{"formula": "ZnGaAlSiN4 (0 1 0)", "sg": "No. 7", "xc": "r²SCAN", "γ_surf [J m-2]": 2.1}
{"formula": "PbSO3F4", "sg": "No. 198", "xc": "r²SCAN", "G [GPa]": 4, "Young's modulus (Y) [GPa]": 10}
{"formula": "Zr2AlSi3 (1 1 3)", "sg": "No. 38", "xc": "r²SCAN", "γ_surf [J m-2]": 1.6}
{"formula": "RbPt3In5Ga", "sg": "P3m1", "xc": "r2SCAN+rVV10", "mass per unit volume [g/cm3]": 9.09, "formation energy with respect to competing phases [meV atom⁻¹]": 45, "E_coh per atom [eV/atom]": 4.03, "Fermi-level density of states [per eV per atom]": 0.47}
{"formula": "RhZnSb (1 1 1)", "sg": "No. 216", "xc": "RPBE", "adsorption energy of atomic hydrogen at the GGA-RPBE level [eV]": -0.01}
{"formula": "TmHfN2", "sg": "No. 166", "xc": "GGA-PBEsol", "G [GPa]": 176, "Young's modulus (Y) [GPa]": 424}
{"formula": "Pd16B3", "sg": "C2/c", "xc": "r²SCAN", "E_ad of H using r²SCAN [eV]": -0.63, "E_ad of O using r²SCAN [eV]": 0.28}
{"formula": "Y2CdSe4", "sg": "No. 62", "xc": "HSE06", "computed minimum direct energy gap [eV]": 2.72, "computed band gap in the presence of spin-orbit coupling [eV]": 2.58}
{"formula": "WPd8", "sg": "No. 139", "xc": "r²SCAN", "G [GPa]": 73, "Young's modulus (Y) [GPa]": 196}
{"formula": "CsLuW2O8", "sg": "P-3m1", "xc": "r²SCAN", "bulk modulus K [GPa]": 26}
{"formula": "LiNi6I12Br", "sg": "R-3", "xc": "r2SCAN+rVV10", "G [GPa]": 18, "Young's modulus (Y) [GPa]": 43}
{"formula": "Zr6N", "sg": "No. 162", "xc": "r²SCAN", "heat of formation [eV/atom]": -0.6}